Crystal & Symmetry & Functional & Effective mass of electrons in the (001) plane [m_e] & Electron mass parallel to the c-axis [m_e] \\
\hline
Na3Sr3SbP2 & P-62m & r2SCAN+rVV10 & 0.62 & 0.15 \\